Computed values

compound & symmetry & system & method & result \\
\hline
Lu2SeS2 & #71 & - & r2SCAN+rVV10 & lattice thermal conductivity along the a axis at 300 K from the Boltzmann transport equation with r2SCAN 8.66 W/(m·K); κ_L along b at 300 K (r2SCAN, phonon BTE) 7.84 W/(m·K); lattice thermal conductivity κ_L in the c direction at 300 K from the phonon BTE with the r2SCAN functional 4.84 W/(m·K); MFP below which phonons contribute 50% of κ_lat at 300 K (r²SCAN, BTE) 79.3 nm; r2SCAN-BTE orientationally averaged lattice thermal conductivity at 300 K in the isotopically pure limit 7.16 W/(m·K); proportion of heat-carrying phonon scattering due to four-phonon interactions in an r2SCAN BTE calculation at 300 K 13.2 % \\
CoRuF6 & #148 & gap: own, wavelength: 193, period: 100, width: 30, height: 150 & Meep, on r2SCAN & ER of the wire-grid polarizer (WGP) at 193 nm 8.2 dB; TM transmittance of the wire-grid polarizer at 193 nm 57 % \\